Calculated properties

SevenNet-0 (machine-learned potential) gives wolframite-type ScTaO4 (+1.5% biaxial strain in the (010) plane, other dimensions held) a lowest optical phonon frequency at Γ (imaginary shown as negative) of 93.99 1/cm.
LDA+SOC predicts that the In-Y-Ag compound InY2Ag in P4/mmm, No. 123 has a theoretical energy band gap of 0.0 eV.
LAK predicts that the V-Pt compound V5Pt3 in P-4m2, No. 115 has a theoretical energy band gap of 0.0 eV.
vdW-DF-cx gives the La-Y-Bi compound La3YBi4 in Cmmm, No. 65 an atomic volume of 34 Å³/atom.
As measured, unstrained H4NF (solid, P63mc) has a refractive index of 1.315 (at 589 nm). HSE06+BSE gives CsCl-type H4NF (+1.5% shear strain between [110] and [001]) a ground-state direct-exciton binding energy of 1.101 eV, an optical gap (lowest bright exciton) of 7.479 eV and a BSE refractive index at 589 nm of 1.613.
HSE03 gives the Pt-Pd compound PtPd2 in Cmcm, No. 63 (remark: doubtful: it relaxed to a cell whose proportions differ from the given one's by over 8%) a D(E) averaged from about 0.2 eV below to about 0.2 eV above E_F of 1.120 states/eV per atom.
PET-OMat-S (machine-learned potential) gives MgScCoNi3 in R3m a transverse sound velocity v_t of the polycrystalline aggregate of 3.187 km/s and a Debye temperature from elastic constants of 446.3 K.
PBEsol predicts that cesium sodium cadmium telluride (CsNaCdTe2) in I-4m2, No. 119 has an electron band mass of 0.15 mₑ.
GW (G₀W₀@PBEsol) predicts that ordered ZnS0.4Se0.2Te0.4 in R3m, No. 160 (+1.5% uniaxial strain along [1-100]) has a theoretical energy band gap of 1.1 eV.
r2SCAN+D3(BJ) gives ordered CuScS0.5Te1.5 in C2, No. 5 an atomic volume of 23 Å³/atom.
r2SCAN+D3(BJ) predicts that C2HgN2 in I-42d, No. 122 (at 2 GPa) has a theoretical min. direct gap of 5.056 eV.
r²SCAN predicts that K2PdF3Br in Amm2, No. 38 has a K_0 of 25 GPa.
r²SCAN gives strontium cadmium tin phosphide (SrCdSn2P4) in I-4, No. 82 a lowest optical phonon frequency at Γ (imaginary shown as negative) of 54.49 1/cm.
LDA predicts that ordered Mg0.8Zn0.2O in Immm, No. 71 has a theoretical min. direct gap of 3.606 eV.
PET-OMat-S (machine-learned potential) gives Ca3BrCl5 in Amm2, No. 38 (remark: without LO-TO splitting) a top zone-centre optical mode of 223 1/cm.
r2SCAN-L gives V2Pt3Zn in P4/mmm a D(E) averaged from about 0.4 eV below to about 0.4 eV above E_F of 0.710 states/eV per atom.